Simulation summary

compound	space group	case	theory	result
Ge0.738Ti0.262O2	P4_2/mnm, no. 136	random solid solution	DFT (r2SCAN)	energy of formation -2.19 eV per atom
Ti6Sr2O13	C2/m, no. 12	(001) surface, terminated by Sr (out of SrTi), with O beneath, from the bulk band edges	r²SCAN+U	electron affinity 1.93 eV